{"compound": "Th3O5F2", "space_group": "R-3m", "method": "r2SCAN meta-GGA", "volume per atom [Å³/atom]": 14.0}
{"compound": "tetragonal ThFe4Al8", "space_group": "I4/mmm", "method": "r2SCAN meta-GGA", "volume per atom [Å³/atom]": 15.1}
{"compound": "HgBr2", "space_group": "Pbca", "method": "r²SCAN+D4", "E_form [eV atom⁻¹]": -0.53, "lab value": "HgBr2 (Cmc21): formation enthalpy = -169 kJ/mol (298 K)"}
{"compound": "tetragonal LiB2O2N", "space_group": "I-4m2", "method": "r2SCAN meta-GGA", "mass density [g/cm^3]": 3.09, "E_hull (compound itself excluded from the hull) [meV per atom]": 138, "cohesive energy of the solid [eV atom⁻¹]": 6.10}
{"compound": "orthorhombic BaAs", "space_group": "Pnma", "method": "GGA-PBE", "volume per atom [Å³/atom]": 33.9}
{"compound": "hexagonal U2V", "space_group": "P6/mmm", "method": "GGA-PBE", "mass density [g/cm^3]": 16.73, "E_hull (compound itself excluded from the hull) [meV per atom]": -57, "cohesive energy of the solid [eV atom⁻¹]": 6.04, "DOS(EF) [per eV per atom]": 1.27}
{"compound": "cubic CaThNi4", "space_group": "F-43m", "method": "r2SCAN meta-GGA", "computed band gap [eV]": 0.00}
{"compound": "As2O3", "space_group": "Pnn2", "method": "GGA-PBE", "E_form [eV atom⁻¹]": -1.03, "lab value": "As2O3 (phase not stated): formation enthalpy = -157 kcal/mol (298 K)"}
{"compound": "orthorhombic Na2Ti2O5", "space_group": "Fdd2", "method": "r²SCAN+U", "net spin moment [μ_B/atom]": 0.00}
{"compound": "tetragonal Mg2CoRh5B2", "space_group": "P4/mbm", "method": "r2SCAN meta-GGA", "max. atomic moment [μB]": 2.32, "magnetization [T]": 0.30, "magnitude of the spin polarisation P at the Fermi energy [%]": 26, "E(lowest non-FM order) − E(FM) [meV per magnetic atom]": 7}
{"compound": "tetragonal TlAgMn2Te4", "space_group": "I-4", "method": "r²SCAN+rVV10", "net spin moment [μ_B/atom]": 0.00}
{"compound": "trigonal Tl2SrO2", "space_group": "P-3m1", "method": "HSE06 hybrid DFT", "computed band gap [eV]": 2.49}
{"compound": "monoclinic Be5P4N10", "space_group": "Cm", "method": "GGA-PBE", "net spin moment [μ_B/atom]": 0.00}
{"compound": "Na2MnIrO6", "space_group": "R3", "system": "transition: Néel", "method": "PBE+U linear response, mean field", "T_N^MFA (linear response) [K]": 495}
{"compound": "layered perovskite Sr2VO4", "method": "GGA-PBE", "E_form [eV atom⁻¹]": -2.75}
{"compound": "tetragonal CsPt2Ga2", "space_group": "I4/mmm", "method": "r2SCAN meta-GGA", "volume per atom [Å³/atom]": 26.7}